DFT results

Within r2SCAN, Ti at the Σ5 (001) twist grain boundary in fcc Al (0.80 nm² per solute atom) (remark: this method missed its lab check; may depend on the cell's size) is found to have a lowest segregation energy, referenced to a substitutional site in bulk Al (negative values favour segregation) of -0.26 eV.